Simulation summary

* AlCu5Ni2 [No. 12], under 10 GPa: PET-OMAD-S (machine-learned potential) average volume per atom 10.7 A^3/atom
* AlFe8 [No. 139]: GGA-PBEsol (remark: doubtful) degree of spin polarisation around EF 19.35 %
* Al2In2SbTe3 [No. 44]: GGA-PBEsol average volume per atom 26.4 A^3/atom
* MnSb2Ti [No. 164]: AM05 DOS near EF (about ±0.2 eV) 0.712 states/eV per atom, average Fermi velocity 3.578 10⁵ m/s, degree of spin polarisation around EF 4.17 %, maximum site-projected spin moment 3.476 μB
* Mg2Zn3Se3Te2 [R3m]: GW (G₀W₀@r2SCAN) theoretical lowest direct bandgap 1.836 eV
* Cu2SiSe3 [P21/c], +1.5% biaxial strain in the (001) plane, other dimensions held: r²SCAN mh* (harmonic average over directions) 1.261 m_e
* Y3Hg2Al7 [R-3m]: GGA-PBEsol theoretical Eg 0.00 eV
* Cl5MoNa2O [No. 107]: r²SCAN average volume per atom 26.0 A^3/atom
* CoCrO6Pr2 [No. 148]: SevenNet-l3i5 (machine-learned potential) average volume per atom 12.0 A^3/atom
* Ag4Sn [No. 12], +2.4% (100) biaxial strain: GGA-PBEsol DOS near EF (about ±0.2 eV) 0.255 states/eV per atom, ⟨σ∥⟩ (tension positive) 1.818 GPa
* Br4Li2Mg [No. 65]: HSE (remark: doubtful) mh* (harmonic average over directions) 0.990 m_e
* GeLa6S2Te3 [No. 12]: LDA DOS near EF (about ±0.4 eV) 0.429 states/eV per atom
* MoN4RuTi2 [No. 187]: HSE theoretical Eg 0.00 eV
* BaPt3Cu2 [P6/mmm], -1.2% uniaxial strain along [0001]: GGA-PBEsol average volume per atom 17.5 A^3/atom
* PbSe2Sn4Te6Zn3 [No. 6]: HSE theoretical Eg 0.43 eV
* Ba2IrCoCd4 [Amm2]: SevenNet-l3i5 (machine-learned potential) formation energy from the elements -0.10 eV atom⁻¹
* AsLu6S4 [No. 63]: SevenNet-l3i5 (machine-learned potential) (remark: without LO-TO splitting) highest Γ-point phonon frequency 301 cm^-1
* Al3NiPt2 [No. 122]: LDA DOS near EF (about ±0.4 eV) 0.571 states/eV per atom
* AlCd2O8Sc3 [No. 166], lattice fixed to that of Zn2Sc3AlO8: r²SCAN theoretical Eg 3.52 eV
* CoPdPt2 [No. 123]: WC DOS near EF (about ±0.2 eV) 1.079 states/eV per atom, average Fermi velocity 3.809 10⁵ m/s, degree of spin polarisation around EF -23.57 %, maximum site-projected spin moment 1.941 μB, μ_orb of the most magnetic element 0.058 μB
* C6H16O14 [No. 2], -1.5% (001) biaxial strain: SCAN+rVV10 theoretical lowest direct bandgap 5.742 eV
* C9H5N [P-1], at 4 GPa: HLE16 (remark: doubtful) mh* (harmonic average over directions) 2.920 m_e
* ReNCl [P4/nmm]: GGA-PBEsol formation energy from the elements 0.26 eV atom⁻¹
* IrN2 [Pnnm]: TPSS (remark: doubtful: it includes the strain energy of another functional's geometry) formation energy from the elements 0.54 eV atom⁻¹
* ZrAl3-type Pd3In [I4/mmm], -1.5% biaxial strain in the (110) plane: r²SCAN DOS near EF (about ±0.2 eV) 0.340 states/eV per atom, strain energy 4.829 meV per atom, ⟨σ∥⟩ (tension positive) -3.202 GPa
* ordered NaBa0.5Sr0.5BO3 [No. 8], -2% (100) biaxial strain: r²SCAN strain energy 5.379 meV per atom, ⟨σ∥⟩ (tension positive) -3.302 GPa
* AuHgSc [No. 123]: HSE DOS near EF (about ±0.2 eV) 0.338 states/eV per atom
* Sc5P4Sb [R-3m]: SevenNet-l3i5 (machine-learned potential) formation energy from the elements -1.39 eV atom⁻¹
* Cu7Ru [No. 225]: r²SCAN DOS near EF (about ±0.4 eV) 0.675 states/eV per atom
* Se7Y2Zr2 [No. 12]: optB88-vdW mh* (harmonic average over directions) 0.540 m_e
* Hg8Pt [No. 139]: r²SCAN average volume per atom 22.5 A^3/atom
* As7B6In [No. 146]: HSE theoretical lowest direct bandgap 2.839 eV, mh* (harmonic average over directions) 0.244 m_e